First-principles data

adsorbed Ir(C$_2$H$_4$) on IrAl(110) (mixed Al/Ir termination, AlCl precoverage 5.9 nm⁻²), surface cell area 1.02 nm² / rev-vdW-DF2 / shortest bond from adsorbate Ir to surface Al: 2.54 Å / shortest bond from adsorbate Ir to surface Ir: 3.00 Å / Ir-C bond length within the adsorbate: 2.14 Å / longest C-H bond length within the adsorbate: 1.10 Å / C-C bond length within the adsorbate: 1.44 Å
Ir(Me-amd)(CO)2 adsorbed on Ir(111) precovered with 11.2 Al per nm², 1.61 nm² cell, Me-amd: N,N'-dimethylacetamidinate / rev-vdW-DF2 (remark: the surface itself rearranges; an adsorbed state may be short-lived; the search may have missed a lower arrangement of the layer) / shortest bond from adsorbate Ir to surface Al: 2.61 Å / shortest bond from adsorbate N to surface Al: 1.96 Å / longest C-N bond length within the adsorbate: 1.50 Å / longest Ir-C bond length within the adsorbate: 2.35 Å / C-C bond length within the adsorbate: 1.52 Å / C-O bond length within the adsorbate: 1.16 Å